## interstitial F at the Σ5 (310)[001] symmetric tilt grain boundary in fluorite CoSi2, one solute atom per 0.89 nm²
DFT (r2SCAN) results
remark: not checked against measurements
segregation energy from its most stable form, which pushes one Co off its site into an interstice, in bulk CoSi2 (negative if bound) (most stable site): -1.48 eV

## interstitial C at the Si-terminated CoSi₂(111)/Ta-terminated WC-type TaN(0001) coincidence interface, 0.86 nm² of interface per solute atom, surface cell ratio 7:12, relative rotation 10.9°, residual TaN strain -2.2% / -2.2%
DFT-PBEsol results
remark: not checked against measurements; an idealized interface, with no sites tried inside the TaN; it's nearly two separate defects in one place
segregation energy from its most stable form, which pushes one Co off its site into an interstice, in bulk CoSi2 (negative if bound) (most stable site): -1.59 eV